DFT results

ωB97X-D3(BJ) predicts that gaseous ZnH(SiMe3)⁻ (doublet, anion of: hydrido(trimethylsilyl)zinc) (remark: the ion is at best metastable) has a Hirshfeld charge on the Zn atom of -0.20 e, a Hirshfeld charge on the lone H on the central Zn of -0.26 e, a Hirshfeld charge on the trimethylsilyl ligand of -0.54 e, a Hirshfeld spin population on the Zn atom of 0.67, a Hirshfeld spin population on the lone H on the central Zn of 0.05 and a Hirshfeld spin population on the trimethylsilyl ligand of 0.28.
r²SCAN + Boltzmann transport with a constant relaxation time gives the magnesium cobalt germanide MgCo6Ge6 in P6/mmm, No. 191 (r2SCAN-optimized geometry) (remark: this method missed its lab check on Hall coefficients for a constant mean free path; so anisotropic that a polycrystal's value can lie far from the mean) an ordinary weak-field Hall coefficient at 295 K (negative if electron-like) (field along a) of 1.71 ×10⁻¹⁰ m³/C, an ordinary weak-field Hall coefficient at 295 K (negative if electron-like) (field along c) of -11.2 ×10⁻¹⁰ m³/C and an ordinary weak-field Hall coefficient at 295 K (negative if electron-like) (averaged over directions) of -2.58 ×10⁻¹⁰ m³/C.